Simulation summary

DFT (PBEsol) gives a Mn-on-Cu substitution in Cu<sub>2</sub>AgPSe<sub>4</sub> [I-42m, #121] (on 1 of 8 sublattice sites) a theoretical highest occupied to lowest unoccupied eigenvalue gap of 0.000 eV.
hybrid DFT (HSE06) gives Ge<sub>2</sub>N<sub>2</sub>O [Cmc2<sub>1</sub>, #36] a theoretical largest eigenvalue gap in the neighborhood of the Fermi level of 4.450 eV and a theoretical highest occupied to lowest unoccupied eigenvalue gap of 4.450 eV.
DFT (r2SCAN) predicts that a (111)-oriented δ-TiH<sub>2</sub> surface [Fm-3m, #225] (t<sub>film</sub> = 15.2 Å) has a vacuum work function of 4.07 eV.
DFT (PBEsol) gives a Si-on-Ge substitution (site 4 of 4) in ordered Sn<sub>0.5</sub>Ge<sub>0.5</sub> [Cm, #8] (on 1 of 16 sublattice sites) a density of states within about 0.4 eV of the Fermi energy of 0.162 states/eV per atom.
hybrid DFT (HSE06) gives a neutral Se monovacancy (site 3 of 3) in calcium magnesium selenide Ca<sub>4</sub>MgSe<sub>5</sub> [R-3m, #166] (40 atoms per supercell) a mean outward relaxation of the nearest neighbours around the defect of -0.039 Å and a largest displacement magnitude among host-lattice atoms of 0.045 Å.
GFN1-xTB (tight binding) predicts that Pt<sub>3</sub>SnS<sub>4</sub>Se<sub>4</sub> [P-3m1, #164] has a theoretical highest occupied to lowest unoccupied eigenvalue gap of 0.105 eV.
DFT (PBEsol) predicts that a (001) film of rhodium antimonide RhSb (approximately 10 Å thick, with Bi on the outermost Sb sites) has a mean distance to the closest neighbouring atom of 2.597 Å, a z<sub>max</sub> − z<sub>min</sub> of the atomic positions of 8.752 Å and a nearest-neighbour separation between a substitutional atom and the host film of 2.737 Å.
DFT (r2SCAN) predicts that Al2Te2Se [I41md] has a density of 3.691 g cm⁻³, a mean distance to the closest neighbouring atom of 2.469 Å, a length of lattice vector a of 7.558 Å, a length of lattice vector c of 12.23 Å and a mean bond length at the Te site for 3-fold coordination of 2.667 Å.
DFT (r2SCAN) gives a Fe-on-vanadium substitution in calcium vanadium oxide CaV<sub>2</sub>O<sub>5</sub> [Pmmn, #59] (on 1 of 8 sublattice sites) (remark: not the ground state) a length of lattice vector a of 3.566 Å, a lattice parameter b of 11.32 Å, a length of lattice vector c of 4.948 Å, a mean nearest-neighbor distance d<sub>NN</sub> of the dopant site of 1.770 Å and a relative change in volume per atom of -0.082 %.
hybrid DFT (HSE06) predicts that a (0001) slab of magnesium nickel oxide MgNiO<sub>3</sub> [R-3, #148] (t<sub>film</sub> = 18.0 Å) (remark: doubtful: the cell may not be fully relaxed) has a CBM depth below vacuum of 5.79 eV.
SCAN+rVV10 gives a Sn-on-Sb substitution in barium lanthanum antimonide BaLaSb [I4/mmm, #139] (on 1 of 10 sublattice sites) (remark: doubtful: it includes the strain energy of another functional's geometry) a substitutional energy of 0.73 eV.
DFT (r2SCAN) predicts that a (010) slab of palladium copper germanide Pd<sub>6</sub>Cu<sub>5</sub>Ge [Cmmm, #65] (t<sub>film</sub> = 12.6 Å) has a density of states within about 0.2 eV of the Fermi energy of 0.299 states/eV per atom.
vdW-DF-cx gives Hf2Ti2NiPd [Pmn21] (remark: doubtful: it includes the strain energy of another functional's geometry) a mixing energy relative to HfTiNi and HfTiPd in the Pnma structure of 6.363 meV per atom.
PET-OMAD-S (machine-learned potential) gives Mg substituting for Zn in CaZnAl [C2/m] (1 in 12) a substitutional energy of 0.46 eV.
r²SCAN+SOC gives Cs2KI3 [P-3m1] a conduction-band effective mass of 0.36 m₀.
DFT (PBEsol) gives Fe<sub>4</sub>ZrSiGe [Cmmm, #65] a K<sub>0</sub> of 209 GPa.